Calculated properties

According to r2SCAN, Zr4NiGa in P4/mcc has a formation energy of -0.40 eV atom⁻¹.
At the r2SCAN level, HgK2Cl4 in C2/m shows a formation energy of -1.60 eV atom⁻¹.
At the MACE-MPA-0 (machine-learned potential) level, Co5FeMn in P2/m shows a formation energy of 0.04 eV atom⁻¹.
At the rVV10 level, BiSb3P4S4 in P1 shows a formation energy of -0.10 eV atom⁻¹.
At the LDA level, Sn2CdPbS4 in Imma (remark: doubtful: it includes the strain energy of another functional's geometry) shows a formation energy of -0.62 eV atom⁻¹.
At the r2SCAN level, AlKSTe in I212121 shows a formation energy of -1.17 eV atom⁻¹.
At the PET-OMat-S (machine-learned potential) level, HgCd3Sn4S8 in P-3m1 shows a formation energy of -0.22 eV atom⁻¹.
At the r2SCAN+rVV10 level, a freestanding sheet of Mg3H4Si2O9 in P31m (thickness 1 layer) shows a formation energy of -2.41 eV atom⁻¹.
At the PET-OMat-S (machine-learned potential) level, In2FeSe4 in I-42m shows a formation energy of -0.41 eV atom⁻¹.
According to PET-OMat-S (machine-learned potential), ScPSe in P4/nmm has a formation energy of -1.25 eV atom⁻¹.
According to r2SCAN, Th3NpO4Se4 in I4mm (remark: doubtful: it includes the strain energy of another functional's geometry) has a formation energy of -3.09 eV atom⁻¹.
According to HSE06, Sn2Te2Se in R-3m (remark: doubtful: it includes the strain energy of another functional's geometry) has a formation energy of -0.24 eV atom⁻¹.
According to MACE-MPA-0 (machine-learned potential), Ni2PTe2 in P63/mmc (remark: doubtful: it includes the strain energy of another functional's geometry) has a formation energy of -0.27 eV atom⁻¹.
According to rMS-RPBEl, CeNi9Si2 in I41/amd (remark: doubtful: it includes the strain energy of another functional's geometry) has a formation energy of -0.46 eV atom⁻¹.
At the PBEsol level, arsenopyrite-type RhP2 in P21/c shows a formation energy of -0.76 eV atom⁻¹.
According to PBEsol, Cd2MgTe2Se in P1 has a formation energy of -0.60 eV atom⁻¹.
At the MACE-MPA-0 (machine-learned potential) level, Ir2Si in Pnma shows a formation energy of -0.47 eV atom⁻¹.
According to LDA, AgZr2Sc2 in I4/mmm (remark: doubtful: it includes the strain energy of another functional's geometry) has a formation energy of -0.12 eV atom⁻¹.
At the r2SCAN level, Zr6CO2 in P-31m shows a formation energy of -1.54 eV atom⁻¹.
At the vdW-DF-cx level, TiIn2O3 in Pnma (remark: doubtful: it includes the strain energy of another functional's geometry) shows a formation energy of -2.06 eV atom⁻¹.
According to WC, ZnHgSSe in P2221 (remark: doubtful: it includes the strain energy of another functional's geometry) has a formation energy of -0.45 eV atom⁻¹.
According to r2SCAN, Al2TeSSe in Cc has a formation energy of -0.91 eV atom⁻¹.
According to PET-MAD-S 1.6 (machine-learned potential), Au8Pd in I4/mmm has a formation energy of -0.04 eV atom⁻¹.
At the HSE06 level, Ni4Co3Fe8Mn in P4mm (remark: doubtful: it includes the strain energy of another functional's geometry) shows a formation energy of 0.04 eV atom⁻¹.